An O atom (bonded to 2 Ga and 1 Zn; 2.67 Å from the defect) at interstitial H (charge -1; as H on metal; nearest metals Zn at 1.7 Å, Ga at 1.7 Å, Zn at 2.8 Å, Ga at 3.1 Å and Ga at 3.1 Å) in amorphous Ga-Zn oxide (Ga:Zn = 5:1) was studied in HSE06 on r²SCAN geometries (remark: such values missed their lab check; a learned potential made the glass; usually not the lowest form at this charge), where its oxygen-17 quadrupolar coupling C_Q equals 4.76 MHz.
Within PBEsol on r²SCAN geometries, the recoil ejection of O from the surface of adsorbate-free rutile SnO$_{2}$(110) (kicked atom O, the highest in the slab, with 2 O-Sn bonds to the surface, launched at 50° to the outward surface normal, azimuth random among open directions, cell area 1.29 nm², 0 K) (remark: not checked against measurements; not converged with the k-mesh) is found to have a ΔE for removal of neutral O to infinity (all atoms frozen) of 5.63 eV.
K on Ga's site in Ga7AlAs8 (F-43m) (an ordered alloy, on the 24g site with 4 As neighbours at a mean 2.46 Å) was studied in G0W0 from r²SCAN + r²SCAN relaxation energies (remark: spin-orbit coupling matters here, and is left out; not converged with the cell's size; not checked against measurements), where its charge-state transition level (-/2-) referenced to the VBM equals 0.93 eV.
Within LAK on r²SCAN geometries, an O atom (bonded to 1 In and 3 Zn; 3.12 Å from the defect) at an O vacancy holding two H (charge 0; as two H on metals; the missing O was bonded to 2 In and 2 Zn; nearest metals In at 2.0 Å, Zn at 2.0 Å, Zn at 2.2 Å, In at 2.7 Å and Ga at 3.3 Å) in InGaZnO$_{4}$ quenched into the amorphous state at 3 K ps⁻¹ (remark: such values missed their lab check; a learned potential made the glass; the sign means little, as η is near 1) is found to have an oxygen-17 quadrupolar coupling C_Q of -2.37 MHz.